With LDA, we obtain for a (101) film of ScAgAs2 (about 11 Å thick (on the ordered crystal's own axes), with Cd for the outermost Ag) (remark: doubtful) a N(E) within ~0.2 eV of EF of 0.308 states/eV per atom.
With r2SCAN+SOC, we obtain for the L12 TiIr₃ (311) surface (No. 221) (6.9 Å film) a N(E) within ~0.2 eV of EF of 0.935 states/eV per atom.
With r²SCAN, we obtain for the Nb₂WMo₈ (001) surface (No. 12) (6.8 Å film) a N(E) within ~0.2 eV of EF of 1.031 states/eV per atom.
Calculations on the Ba₂SrFeO₆ (100) surface (No. 87) (8.8 Å film) with PBEsol yield a N(E) within ~0.2 eV of EF of 0.392 states/eV per atom, a spin polarization near EF of -34.33 % and a largest on-site spin moment of 2.281 Bohr magnetons.
With HSE06, we obtain for the Y₃Au₂Zn (110) surface (No. 123) (10.1 Å film) a N(E) within ~0.2 eV of EF of 0.623 states/eV per atom.
Calculations on Au₃Ag₄In₂ (No. 12) with PBEsol yield a N(E) within ~0.2 eV of EF of 0.302 states/eV per atom, a shear modulus (VRH average) of 26.85 GPa, a Young's modulus E in the Hill approximation of 75.02 GPa, a ν_VRH of 0.397, an aggregate compressional wave velocity VP of 3.469 km/s and an isotropic aggregate VS of 1.433 km/s.
Calculations on TiPdIn (No. 194) with r²SCAN yield a N(E) within ~0.2 eV of EF of 0.712 states/eV per atom.
Calculations on the La₃Cu₂Sn₂ (100) surface (No. 71) (10.9 Å film) with LDA yield a N(E) within ~0.2 eV of EF of 1.284 states/eV per atom and a largest on-site spin moment of 0.000 Bohr magnetons.